Task: estimate the DFT-PBEsol result for BaSnZr2O6 (I-42m, No. 121).
Answer: calculated E_gap 2.66 eV

Q: What does DFT-PBEsol give for magnesium tantalate (P42/mnm, No. 136) (uniaxially strained by +3.6% along [001])?
A: The hole effective mass m_h* harmonically averaged over directions is 1.854 m0, the ΔE vs. the undeformed cell is 13.66 meV per atom and the σ_uniaxial (tensile > 0) is 10.64 GPa.

Task: estimate the DFT-PBE result for ordered Sc0.75Ga0.25N (P3m1, No. 156) (same cell size and shape as In3GaN4).
Answer: average distance from each atom to its closest neighbor 2.102 angstrom and average nearest-neighbor distance at the 4-coordinate Sc site 2.147 angstrom

Q: What does DFT-PBEsol give for ordered In0.625Sc0.375N (Cmm2, No. 35) (+1.5% biaxial strain parallel to (010))?
A: The calculated minimum direct band gap is 0.771 eV.